DFT results

crystal & system & functional & remark & result \\
\hline
a free-standing (111) film of 5 cation layers cut from monoclinic (P21/c) HfO2 & with 1 × (3 O replaced by 2 N) on each face per 49 Å² cell & one-shot HSE06 on r2SCAN+rVV10 orbitals and geometries & not checked against measurements; the k-mesh can miss a band edge & mean electron affinity χ of the two faces, referenced to the bulk conduction band minimum 1.63 eV \\
substrate-free Hf0.5Zr0.5O2 film 8 cation layers thick, cut parallel to the (110) plane of the monoclinic P21/c crystal & Hf and Zr occupying alternate planes, -3% equibiaxial strain, adsorbate-free & one-shot HSE06 on r2SCAN+rVV10 orbitals and geometries & not checked against measurements; the k-mesh can miss a band edge & electron affinity E_ea of the termination with the higher vacuum energy, using the bulk conduction band edge 1.19 eV; E_ea relative to the bulk conduction-band edge (face with the lower vacuum energy) 1.13 eV \\
a free-standing (100) film of 6 cation layers cut from monoclinic (P21/c) ZrO2 & with 1 HCl taken up on each face per 28 Å² cell & one-shot HSE06 on r2SCAN+rVV10 orbitals and geometries & not checked against measurements; sensitive to the arrangement of H; the k-mesh can miss a band edge & mean electron affinity χ of the two faces, referenced to the bulk conduction band minimum 4.11 eV \\